First-principles data

## HfZrO4 (Pc), N on O's site, polar orthorhombic phase, Hf and Zr in alternate (001) planes, charge -1, at a 4-fold site of O, C1 symmetry
RPBE at r2SCAN's lattice results
average distance between the defect N atom and 2 neighboring Hf atoms: 2.130 Å